First-principles data

## Y2Hf4C3N3 (space group P2/m)
DFT (r2SCAN) results
mean distance from Y to its 6 nearest neighbours: 2.457 Å

## LaY₃Sb₃Bi (space group Immm, no. 71)
DFT (r2SCAN) results
mean distance from Y to its 6 nearest neighbours: 3.160 Å

## LaYSi₂O₇ (space group C2, no. 5)
DFT (r2SCAN) results
mean distance from Y to its 6 nearest neighbours: 2.266 Å
mean distance from La to its 6 nearest neighbours: 2.438 Å

## Y₃ScSb₃Te (space group Amm2, no. 38)
DFT (r2SCAN) results
mean distance from Y to its 6 nearest neighbours: 3.084 Å

## Y3Sc5C2N2S4 (space group Cm)
DFT (r2SCAN) results
mean distance from Y to its 6 nearest neighbours: 2.556 Å
mean distance from Sc to its 6 nearest neighbours: 2.528 Å

## YSc₃CNS₂ (space group C2/m, no. 12)
DFT (r2SCAN) results
mean distance from Y to its 6 nearest neighbours: 2.515 Å
mean distance from Sc to its 6 nearest neighbours: 2.516 Å

## YClBr₂ (space group C2/m, no. 12)
r²SCAN+D3(BJ) results
mean distance from Y to its 6 nearest neighbours: 2.744 Å

## Y₃PS₂ (space group C2/m, no. 12)
DFT (r2SCAN) results
mean distance from Y to its 6 nearest neighbours: 2.792 Å

## Y₆SiSe₃S₂ (space group C2/m, no. 12)
DFT (r2SCAN) results
mean distance from Y to its 6 nearest neighbours: 2.858 Å

## Y₂Sc₂InN₅ (space group C2, no. 5)
hybrid DFT (HSE06) results
mean distance from Y to its 6 nearest neighbours: 2.374 Å